Calculated properties

Crystal, Space group, Case, Theory, Remark, Result
MgZnS10, C2/m, -, PBE+D3(BJ), doubtful, reciprocal of the direction-averaged inverse hole effective mass 1.532 m0
Y2ScIn3N6, C2, +1.6% uniaxial strain along [001], PBEsol, doubtful, reciprocal of the direction-averaged inverse hole effective mass 0.570 m0
LuYAl2O6, R32, -, PBE, -, reciprocal of the direction-averaged inverse hole effective mass 0.890 m0
Al₄GeSiS₁₀, Pmn2₁, biaxially strained by +0.8% in the (001) plane, PBE, -, reciprocal of the direction-averaged inverse hole effective mass 1.984 m0; strain energy 0.680 meV atom⁻¹; mean biaxial stress (tension positive) 0.819 GPa
Zr₂CaSrO₆, Cmmm, -, PBE, -, reciprocal of the direction-averaged inverse hole effective mass 1.292 m0
AlGa₂In₃N₆, Cm, +1% axial strain along [001] at fixed cross-section, PBE, -, reciprocal of the direction-averaged inverse hole effective mass 0.266 m0
SnSiSe4, P2, -, PBE+D3, -, reciprocal of the direction-averaged inverse hole effective mass 0.963 m0
GaB3N3P, Pmm2, -, r²SCAN+D3(BJ), doubtful, reciprocal of the direction-averaged inverse hole effective mass 0.442 m0
GeSiO₄, C222₁, -, WC, -, reciprocal of the direction-averaged inverse hole effective mass 2.569 m0
Al2PAs, P3m1, -, PBE, -, reciprocal of the direction-averaged inverse hole effective mass 0.337 m0
BST50 (BaSrTi₂O₆), P4/mmm, -, rSCAN, doubtful, reciprocal of the direction-averaged inverse hole effective mass 1.186 m0
Zn2SeTe, P3m1, -1.2% uniaxial strain along [0001], GLLB-SC, -, reciprocal of the direction-averaged inverse hole effective mass 0.295 m0
Zr₂YNaO₆, Fm-3m, -, mBJ, doubtful, reciprocal of the direction-averaged inverse hole effective mass 1.562 m0
CuNa₂F₄, P2₁/c, "under biaxial strain of +1.5% in the (100) plane, other dimensions fixed", PBEsol, doubtful, reciprocal of the direction-averaged inverse hole effective mass 7.672 m0
Y₂LuLaO₆, Pm, uniaxial strain ε = -1% along [010], LAK, doubtful, reciprocal of the direction-averaged inverse hole effective mass 1.237 m0
AlB₃N₄, Imm2, -, r²SCAN, doubtful, reciprocal of the direction-averaged inverse hole effective mass 1.142 m0
Ga₂PbCeO₆, R32, uniaxial strain ε = -2.25% along [0001], PBE, doubtful: the differences between the cells may be largely numerical noise or rounding, reciprocal of the direction-averaged inverse hole effective mass 1.842 m0
GeSi₃, Pmm2, pressurized to 1 GPa, PBE, -, reciprocal of the direction-averaged inverse hole effective mass 0.191 m0
Sr2HfTiO6, Amm2, -1.5% biaxial strain in the (001) plane, LDA, -, reciprocal of the direction-averaged inverse hole effective mass 1.473 m0
Al2CS, P3m1, -, PBEsol, -, reciprocal of the direction-averaged inverse hole effective mass 0.525 m0; Hill shear modulus 59.12 GPa; Hill Young's modulus EH 147.3 GPa; elastic stiffness constant C11 221.8 GPa; elastic stiffness constant C12 69.77 GPa
AlGa₂N₃, Cc, biaxially strained by -3% in the (001) plane, PBE, -, reciprocal of the direction-averaged inverse hole effective mass 0.503 m0; strain energy 29.56 meV atom⁻¹; mean biaxial stress (tension positive) -14.43 GPa
tetragonal rutile stannic oxide, -, biaxially strained by -1.6% in the (001) plane, r²SCAN, -, reciprocal of the direction-averaged inverse hole effective mass 1.390 m0; strain energy 6.449 meV atom⁻¹; mean biaxial stress (tension positive) -5.446 GPa
Si₆GeC₅, P31m, uniaxial strain ε = +3% along [11-20], PBE, -, reciprocal of the direction-averaged inverse hole effective mass 0.522 m0; strain energy 11.34 meV atom⁻¹; σ_uniaxial (tensile > 0) 10.27 GPa
WMo3S6Se2, Pm, +0.5% uniaxial strain along [010], GLLB-SC, -, reciprocal of the direction-averaged inverse hole effective mass 0.806 m0
In2Al3As5, C2, -, PBE+D3(BJ), -, reciprocal of the direction-averaged inverse hole effective mass 0.163 m0
AuInO3, C2/c, -, PBE, doubtful, reciprocal of the direction-averaged inverse hole effective mass 1.831 m0
Al₂Ga₃InP₆, P3m1, -, r²SCAN, -, reciprocal of the direction-averaged inverse hole effective mass 0.371 m0
ScYO3, R3c, -, LDA, doubtful, reciprocal of the direction-averaged inverse hole effective mass 1.695 m0
barium aluminum tantalate (Ba₂AlTaO₆), P4/mmm, biaxially strained by +2% in the (001) plane, r²SCAN, doubtful, reciprocal of the direction-averaged inverse hole effective mass 1.425 m0
pyrochlore scandium disilicate, -, pressurized to 6 GPa, r²SCAN, -, reciprocal of the direction-averaged inverse hole effective mass 1.395 m0
ZrTiO4, C2, -, PBE, -, reciprocal of the direction-averaged inverse hole effective mass 1.380 m0
Zr₂HfSi₃C₆, P31m, using the HfTi₂Si₃C₆ cell parameters, SCAN, doubtful, reciprocal of the direction-averaged inverse hole effective mass 0.322 m0